Co2Ge3 [C2/c] was studied in r2SCAN, where its elongation of the equilibrium shape equals 1.13, its flatness of the equilibrium shape equals 1.212, its share of the equilibrium shape on its main form of face equals 26 %, its mean surface energy of the equilibrium shape equals 1.18 J/m², its formation energy of a 5 nm particle equals 0.155 eV per atom and its sphericity of the equilibrium shape equals 0.93.
LaSeS [P2₁/c, #14] was studied in r2SCAN+rVV10, where its elongation of the equilibrium shape equals 1.04, its flatness of the equilibrium shape equals 1.14, its share of the equilibrium shape on its main form of face equals 32 %, its mean surface energy of the equilibrium shape equals 0.75 J/m², its formation energy of a 5 nm particle equals -1.983 eV per atom and its sphericity of the equilibrium shape equals 0.93.
Ca₂Pd₄Al₃ [Cmce, #64] was studied in r2SCAN, where its elongation of the equilibrium shape equals 1.06, its flatness of the equilibrium shape equals 1.08, its share of the equilibrium shape on its main form of face equals 30 %, its mean surface energy of the equilibrium shape equals 1.178 J/m², its formation energy of a 5 nm particle equals -0.674 eV per atom and its sphericity of the equilibrium shape equals 0.96.
Ca₅VO₆ [C2/m, #12] was studied in r2SCAN+rVV10, where its elongation of the equilibrium shape equals 1.004, its flatness of the equilibrium shape equals 1, its share of the equilibrium shape on its main form of face equals 67 %, its mean surface energy of the equilibrium shape equals 1.00 J/m² and its formation energy of a 5 nm particle equals -2.981 eV per atom.
Within r2SCAN+rVV10, BaAg₆Sn₂ [P4/mmm, #123] is found to have an elongation of the equilibrium shape of 1, a flatness of the equilibrium shape of 1.151, a share of the equilibrium shape on its main form of face of 28 %, a mean surface energy of the equilibrium shape of 0.96 J/m², a formation energy of a 5 nm particle of -0.038 eV per atom and a sphericity of the equilibrium shape of 0.96.
Within r2SCAN+rVV10, GaAlBi₂ [I4̄2d, #122] is found to have an elongation of the equilibrium shape of 1.05, a flatness of the equilibrium shape of 1, a mean surface energy of the equilibrium shape of 0.57 J/m², a formation energy of a 5 nm particle of 0.162 eV per atom and a sphericity of the equilibrium shape of 0.94.
Ba₇In₃O₂ [Cmmm, #65] was studied in r2SCAN, where its elongation of the equilibrium shape equals 1.06, its flatness of the equilibrium shape equals 1.02, its share of the equilibrium shape on its main form of face equals 20 %, its mean surface energy of the equilibrium shape equals 0.488 J/m², its formation energy of a 5 nm particle equals -1.126 eV per atom and its sphericity of the equilibrium shape equals 0.95.
CaZn₂As₂ [P3̄m1, #164] was studied in r2SCAN, where its elongation of the equilibrium shape equals 1, its flatness of the equilibrium shape equals 1.031, its share of the equilibrium shape on its main form of face equals 84 %, its mean surface energy of the equilibrium shape equals 0.48 J/m², its formation energy of a 5 nm particle equals -0.717 eV per atom and its sphericity of the equilibrium shape equals 0.84.
Hf₃ZnN [Cmcm, #63] was studied in r2SCAN+rVV10, where its elongation of the equilibrium shape equals 1.01, its flatness of the equilibrium shape equals 1.048, its share of the equilibrium shape on its main form of face equals 28 %, its mean surface energy of the equilibrium shape equals 2.39 J/m², its formation energy of a 5 nm particle equals -0.712 eV per atom and its sphericity of the equilibrium shape equals 0.95.
Within r2SCAN+rVV10, Mn7InN2 [P4/mmm] is found to have an elongation of the equilibrium shape of 1, a flatness of the equilibrium shape of 1.07, a share of the equilibrium shape on its main form of face of 36 %, a mean surface energy of the equilibrium shape of 1.542 J/m², a formation energy of a 5 nm particle of -0.196 eV per atom and a sphericity of the equilibrium shape of 0.92.
Within r2SCAN, Y4GaN3 [P63/mmc] is found to have an elongation of the equilibrium shape of 1.15, a flatness of the equilibrium shape of 1, a share of the equilibrium shape on its main form of face of 36 %, a mean surface energy of the equilibrium shape of 1.531 J/m², a formation energy of a 5 nm particle of -1.373 eV per atom and a sphericity of the equilibrium shape of 0.96.
Within r2SCAN+rVV10, stannite Cu₂ZnGeSe₄ [I4̄2m, #121] is found to have an elongation of the equilibrium shape of 1, a flatness of the equilibrium shape of 1.163, a mean surface energy of the equilibrium shape of 0.60 J/m², a formation energy of a 5 nm particle of -0.318 eV per atom and a sphericity of the equilibrium shape of 0.95.